formula, symmetry, system, functional, remark, result
Mg₃Pd₄Ga₂, "P3̄m1, no. 164", (0001) in-plane biaxial strain of -2.4%, PBEsol, doubtful, energy relative to the unstrained cell 14.02 meV/atom
Hf₂GeSiO₈, "P4̄m2, no. 115", (001) in-plane biaxial strain of +0.5%, PET-MAD-S 1.6+D3(BJ) (machine-learned potential), -, "energy relative to the unstrained cell 0.508 meV/atom; mean in-plane stress, positive in tension 1.380 GPa"
NbAs (niobium arsenide), "I4₁md, no. 109", applied [100]–[001] shear of +2.25%, mBEEF, -, energy relative to the unstrained cell 1.869 meV/atom; shear stress 1.811 GPa
Au₃In, "Pmmn, no. 59", (001) in-plane biaxial strain of +0.75%, MACE-MPA-0 (machine-learned potential), -, "energy relative to the unstrained cell 0.441 meV/atom; mean in-plane stress, positive in tension 0.491 GPa"
WMo₂S₂Se₄, "Cm, no. 8", "biaxially strained by -3.6% in the (001) plane, cell otherwise fixed", r²SCAN+D3(BJ), -, "energy relative to the unstrained cell 29.75 meV/atom; mean in-plane stress, positive in tension -7.250 GPa"
Fe₉Ge, "C2/m, no. 12", "+2.4% strain along [001], no Poisson relaxation", MACE-MPA-0 (machine-learned potential), -, "energy relative to the unstrained cell 7.537 meV/atom; uniaxial stress, positive in tension 8.136 GPa"
WMo2S2Se2Te2, P3m1, -3% biaxial strain in the (0001) plane, r²SCAN+D3(BJ), -, "energy relative to the unstrained cell 28.88 meV/atom; mean in-plane stress, positive in tension -7.501 GPa"
Ga5PAs4, Imm2, "+3% biaxial strain in the (001) plane, other dimensions held", GFN1-xTB (tight binding), -, "energy relative to the unstrained cell 16.14 meV/atom; mean in-plane stress, positive in tension 3.401 GPa"
ZnSnSCl2, Cmcm, "+1.6% uniaxial strain along [001], other dimensions held", rev-vdW-DF2, -, "energy relative to the unstrained cell 1.010 meV/atom; uniaxial stress, positive in tension 0.973 GPa"
VMn₂Si, "P4/mmm, no. 123", (001) in-plane biaxial strain of +3%, CHGNet 0.3.0 (machine-learned potential), -, "energy relative to the unstrained cell 6.220 meV/atom; mean in-plane stress, positive in tension 3.365 GPa"
Ta₂Co₂Al, "P4/mbm, no. 127", "biaxially strained by +3% in the (001) plane, cell otherwise fixed", r2SCAN, doubtful, energy relative to the unstrained cell 34.41 meV/atom
Ni₃P₂, "P4̄m2, no. 115", +1% [100] uniaxial strain, SevenNet-l3i5 (machine-learned potential), -, "energy relative to the unstrained cell 0.294 meV/atom; uniaxial stress, positive in tension 0.782 GPa"
CoCu₆Al₇, "P2/m, no. 10", (001) in-plane biaxial strain of +0.75%, PBEsol, -, "energy relative to the unstrained cell 0.541 meV/atom; mean in-plane stress, positive in tension 0.784 GPa"
LuCo3CuC, P6/mmm, +1.6% uniaxial strain along [0001], PET-OMat-S (machine-learned potential), -, "energy relative to the unstrained cell 2.488 meV/atom; uniaxial stress, positive in tension 4.123 GPa"
LaIrPd, "Imma, no. 74", (001) in-plane biaxial strain of +3%, CHGNet 0.3.0 (machine-learned potential), -, "energy relative to the unstrained cell 9.610 meV/atom; mean in-plane stress, positive in tension 2.460 GPa"
rock-salt YN, Fm-3m, -1.5% biaxial strain in the (111) plane, revTPSS, -, "energy relative to the unstrained cell 8.192 meV/atom; mean in-plane stress, positive in tension -5.847 GPa"
orthorhombic inverse perovskite Sr₃SiO, -, applied [010]–[001] shear of +4.5%, PBEsol, -, energy relative to the unstrained cell 5.471 meV/atom; shear stress 1.547 GPa
ordered In₀.₆Al₀.₄P, "R3m, no. 160", "biaxially strained by -3% in the (112̄0) plane, cell otherwise fixed", PET-OMat-S (machine-learned potential), -, "energy relative to the unstrained cell 23.09 meV/atom; mean in-plane stress, positive in tension -5.449 GPa"
beta-Li3TaO4, C2/c, -3% uniaxial strain along [100], MACE-MPA-0 (machine-learned potential), -, "energy relative to the unstrained cell 2.693 meV/atom; uniaxial stress, positive in tension -3.027 GPa"
GeSc2S2Te2, Imm2, "+1.5% uniaxial strain along [010], other dimensions held", PBEsol, -, "energy relative to the unstrained cell 2.412 meV/atom; uniaxial stress, positive in tension 2.081 GPa"
AlAgF6, R-3, -2% uniaxial strain along [0001], r2SCAN, -, "energy relative to the unstrained cell 1.217 meV/atom; uniaxial stress, positive in tension -1.338 GPa"
CoPd4Ni2Cu, P4mm, "+2% biaxial strain in the (001) plane, other dimensions held", EAM (force field), -, "energy relative to the unstrained cell 10.78 meV/atom; mean in-plane stress, positive in tension 6.307 GPa"
CaNaAuGeS4, C2, -3% biaxial strain in the (010) plane, MACE-MPA-0 (machine-learned potential), -, "energy relative to the unstrained cell 9.524 meV/atom; mean in-plane stress, positive in tension -2.183 GPa"
In₂AgAu₃Sn₃, "P3m1, no. 156", applied [112̄0]–[0001] shear of +4.5%, SevenNet-0 (machine-learned potential), -, energy relative to the unstrained cell 0.771 meV/atom; shear stress 0.239 GPa
Sn₄Si₉C, "Cm, no. 8", +1.6% [001] uniaxial strain, HISS+SOC, -, "energy relative to the unstrained cell 3.067 meV/atom; uniaxial stress, positive in tension 2.852 GPa"
ordered Ga₀.₂₅Al₀.₇₅P, "Pmm2, no. 25", (100) in-plane biaxial strain of +1.5%, GAM, -, "energy relative to the unstrained cell 4.977 meV/atom; mean in-plane stress, positive in tension 2.665 GPa"
A15 Zr₃Au, -, (111) in-plane biaxial strain of +3%, PET-OMat-S (machine-learned potential), -, "energy relative to the unstrained cell 19.71 meV/atom; mean in-plane stress, positive in tension 5.008 GPa"
TiRuBr6, P-31m, +1% biaxial strain in the (0001) plane, rev-vdW-DF2, -, "energy relative to the unstrained cell 0.194 meV/atom; mean in-plane stress, positive in tension 0.285 GPa"
Ti₅Co₄Al, "P4/mmm, no. 123", (110) in-plane biaxial strain of -1%, PET-OMat-S (machine-learned potential), -, "energy relative to the unstrained cell 1.926 meV/atom; mean in-plane stress, positive in tension -2.262 GPa"
Ta₃W₃Mo₂, "Immm, no. 71", "+2.4% strain along [001], no Poisson relaxation", EAM (force field), -, "energy relative to the unstrained cell 11.35 meV/atom; uniaxial stress, positive in tension 8.985 GPa"
BaCu₂P₂, "P4/nmm, no. 129", (001) in-plane biaxial strain of -1.5%, MACE-MPA-0 (machine-learned potential), -, "energy relative to the unstrained cell 3.255 meV/atom; mean in-plane stress, positive in tension -1.887 GPa"
CoVO₄, "Cmmm, no. 65", (100) in-plane biaxial strain of +2%, r2SCAN, doubtful, energy relative to the unstrained cell 13.27 meV/atom